revTPSS run on CaSbAsO6 (space group P312) finished: ΔH_f = -1.87 eV/atom
r²SCAN run on Ga4Nb3Ti (space group Pmm2), +2% isotropic strain within the (001) plane finished: lattice parameter a = 3.599 angstrom, cell length b = 3.821 angstrom, cell length c = 9.794 angstrom, density ρ = 7.465 g/cm^3, average nearest-neighbour interatomic distance = 2.558 angstrom, shortest center-to-vertex distance in the Nb coordination polyhedron = 2.630 angstrom